Computed values

K3Cu4Se4 (space group P-6m2) by r²SCAN+rVV10 => net moment 0.00 μB/atom
Ca<sub>2</sub>GaGe<sub>3</sub> (space group P6<sub>3</sub>/mmc) by r²SCAN => net moment 0.00 μB/atom
magnesium polonide (space group F-43m) by r²SCAN+rVV10 => net moment 0.00 μB/atom
ZrTiCH (space group P3m1) by r²SCAN => net moment 0.00 μB/atom
Rh3Pb3Sn4 (space group Im-3m) by r²SCAN => net moment 0.00 μB/atom
Y<sub>2</sub>Rh<sub>3</sub>Zn<sub>14</sub> (space group R-3m) by r²SCAN => net moment 0.00 μB/atom
NaB<sub>2</sub>F<sub>7</sub> (space group Cmcm) by r²SCAN+rVV10 => net moment 0.00 μB/atom
ZrTi<sub>3</sub>Hg<sub>5</sub> (space group I4mm) by GGA-PBEsol (remark: the magnetic order is undecided) => net moment 0.00 μB/atom
BC6N (space group P2221) by r²SCAN+D4 => net moment 0.00 μB/atom
NbO<sub>2</sub>(OCN) (space group Cm) by rev-vdW-DF2 => net moment 0.00 μB/atom
NaNb2S4 (space group P2/m) by r²SCAN+rVV10 => net moment 0.00 μB/atom
Li2IrSb (space group F-43m) by r²SCAN => net moment 0.00 μB/atom